1. clean (111) surface of copper, (1,3-cyclohexadiene)(methylcyclopentadienyl)iridium adsorbed, 10 Pa gas pressure, 0.88 nm² cell: transition-state theory on rev-vdW-DF2//r2SCAN+rVV10 (remark: this method missed its lab check on desorption) log10 of the equilibrium fractional coverage by the intact molecule, ignoring reactions (250 °C) -7.6
2. α-cristobalite SiO2(101) with 4.9 Cl per nm², (cyclopentadienyl)tris(dimethylamido)hafnium adsorbed, 1.63 nm² cell, gas at 10 Pa: transition-state theory on r2SCAN+rVV10 (remark: not checked against measurements) log10 of the equilibrium fractional coverage by the intact molecule, ignoring reactions (250 °C) -9.3
3. a-HfO2 (6.7 OH/nm²), ZrCl4 adsorbed on a full inhibitor layer of (dimethylamino)trimethylsilane (bound by SiMe3(NMe2) + H* → SiC3H9* + C2H7N; 2.5 per nm²), 10 Pa gas pressure, 1.19 nm² cell: transition-state theory on HSE06-D3(BJ)//r2SCAN+rVV10 (remark: not checked against measurements; one patch of a glass that a learned potential made; with estimated vibrations) log10 of the equilibrium fractional coverage by the intact molecule, ignoring reactions (250 °C) -0.8
4. β-Si3N4(0001) with 6.0 OH and 6.0 NH per nm², bis(ethylbenzene)molybdenum adsorbed, 1.50 nm² cell, gas at 10 Pa: transition-state theory on optB88-vdW//r2SCAN+rVV10 (remark: not checked against measurements; the slab has a lower form) log10 of the equilibrium fractional coverage by the intact molecule, ignoring reactions (250 °C) -4.7
5. clean (110) surface of tungsten, H2 adsorbed on a full inhibitor layer of N,N-dimethylaniline (bound by PhNMe2 → C8H10N* + ½ H2; 2.0 per nm²), 10 Pa gas pressure, 1.48 nm² cell: transition-state theory on optB88-vdW//r2SCAN+rVV10 (remark: r2SCAN+rVV10 missed its lab check on layers' densities and losses) log10 of the equilibrium fractional coverage by the intact molecule, ignoring reactions (250 °C) -7.6
6. clean (0001) surface of ruthenium, bis(cyclopentadienyl)dimethylhafnium adsorbed on a full inhibitor layer of (dimethylamino)trimethylsilane (bound by SiMe3(NMe2) → SiC5H14N* + ½ H2; 1.9 per nm²), 10 Pa gas pressure, 1.57 nm² cell: transition-state theory on optB88-vdW//r2SCAN+rVV10 (remark: not checked against measurements; with estimated vibrations) log10 of the equilibrium fractional coverage by the intact molecule, ignoring reactions (250 °C) -7.5
7. clean TiN(100) surface, iodoethane adsorbed, 10 Pa gas pressure, 1.16 nm² cell: transition-state theory on optB88-vdW//r2SCAN+rVV10 (remark: not checked against measurements) log10 of the equilibrium fractional coverage by the intact molecule, ignoring reactions (250 °C) -6.0
8. amorphous TiO2 (4.1 OH per nm²) after chemisorption of Mo(PhEt)2 as O-Mo(PhEt)(PhEt·H)* at O-H* sites, with no ligand released, H2 adsorbed, 10 Pa gas pressure, 1.46 nm² cell: transition-state theory on r2SCAN+rVV10 (remark: not checked against measurements; one patch of a glass that a learned potential made; the precursor's own reaction is doubtful) log10 of the equilibrium fractional coverage by the intact molecule, ignoring reactions (250 °C) -7.1